Simulation summary

Crystal, System, Functional, Remark, Zinc-67 quadrupolar coupling C_Q [MHz]
"InGaZnO₄ (amorphous, quench rate = 270 K/ps)", "Zn atom (bonded to 4 O at 1.90 to 2.01 Å) (the lower in coupling of 2 such), pristine, quenched model 5", LAK on r2SCAN geometries, such values missed their lab check; a learned potential made the glass, -17.8